According to r2SCAN meta-GGA, La5RuSi2 in Pbam has a position of the reflectivity dip of 480 nm and a R at the reflectance dip of 49 %.

At the r2SCAN meta-GGA level, BaZn2Ga2 in I4/mmm shows a position of the reflectivity dip of 430 nm and a R at the reflectance dip of 50 %.